Simulation summary

When a freestanding sheet of WSSe (under an in-plane biaxial strain of -0.75%) is calculated with HSE (remark: doubtful), the electron affinity is 3.8 eV. When a freestanding sheet of CdSe is calculated with HSE06@PBE, the electron affinity is 4.5 eV. We ran r²SCAN on a sheet of TiSn3S8 and found that its electron affinity is 6.0 eV. We ran HSE on a sheet of HfZrS4 and found that its electron affinity is 5.0 eV. We ran DFT-LDA on a freestanding sheet of Bi2AsSb3Se4Te5 (uniaxially strained by +2.4% along a shortest lattice vector, transverse dimensions unchanged) (remark: doubtful) and found that its electron affinity is 4.9 eV. When a sheet of SnSe2 (-1.2% biaxial strain in its plane) is calculated with HSE06@PBE, the electron affinity is 5.0 eV. When a freestanding sheet of Mo2Te3S (under an in-plane biaxial strain of +1.2%) is calculated with GGA-PBEsol (remark: doubtful), the electron affinity is 3.7 eV. We ran GGA-PBE on a freestanding sheet of GaTlSSe (remark: doubtful) and found that its electron affinity is 5.3 eV. We ran GGA-PBEsol on a freestanding sheet of PtSnS2Se2 (+2% in-plane uniaxial strain perpendicular to the shortest lattice vector, other dimensions fixed) (remark: doubtful) and found that its electron affinity is 4.6 eV. When a sheet of BiSb3S6 is calculated with PBE0@PBE (remark: doubtful), the electron affinity is 4.6 eV. We ran MS2 on a freestanding sheet of Bi2Te3 and found that its electron affinity is 4.4 eV. We ran HSE on a freestanding sheet of Mo3TiS6Se2 (under an in-plane biaxial strain of +2%) (remark: doubtful: the step to a band edge, which was taken from another method's bands, may not hold here) and found that its electron affinity is 5.8 eV. When a freestanding sheet of CdMgCl4 is calculated with PBE+D3, the electron affinity is 3.7 eV. When a freestanding sheet of InOCl (under an in-plane biaxial strain of +1.2%) is calculated with HSE, the electron affinity is 4.9 eV. When a freestanding sheet of WSeTe is calculated with GGA-PBEsol (remark: doubtful), the electron affinity is 3.2 eV. We ran HSE06@PBE on a sheet of Bi3SbS3Te3 (-1% biaxial strain in its plane) (remark: doubtful) and found that its electron affinity is 4.6 eV.